Simulation summary

| compound | theory | remark | conduction band offset of the film with respect to the substrate [eV] |
|---|---|---|---|
| CaSO₄ (010) (Cmcm)/CsPbF₃ (100) (Pm-3m) interface | r2SCAN+rVV10 with HSE06 band edges | this method missed its lab check | 2.15 |